Computed values

We ran HSE06 on the V2Nb4C3(10-10) surface (space group P31m) (4.6 Å film) and found that its computed band gap is 0.00 eV.
We ran LDA on the ReFeCa2O6(010) surface (space group P21/c) (5.5 Å film) and found that its magnetic moment is 0.30 μB/atom.
We ran HSE06 on Ni_{Pd} in PdMg5 (space group P31m) (1 in 12) and found that its substitution energy is 1.78 eV.
We ran r²SCAN+SOC on Mo_{V} in WV6Si (space group Pm-3) (1 in 24) and found that its density of states within about 0.4 eV of the Fermi level is 0.843 states/eV per atom.
We ran LDA on the Li2HCl(11-20) surface (space group R-3m) (8.3 Å film) and found that its ionization potential is 5.39 eV.
We ran N12 on the Ti8Si(100) surface (space group I4/mmm) (8.6 Å film) (remark: doubtful: it includes the strain energy of another functional's geometry) and found that its surface energy is 2.23 J/m2.
We ran MACE-MPA-0 (machine-learned potential) on neutral As_{Cd} (4-fold site) in Cd4KAs3 (space group R-3m) (32-atom cell, from the pure elements) and found that its formation energy is 1.06 eV.
We ran HSE06 on a neutral Cu-on-Pd antisite in PdAu6Cu (space group P4/mmm) (32-atom cell, from the pure elements) (remark: doubtful: it includes the strain energy of another functional's geometry) and found that its formation energy is 0.32 eV.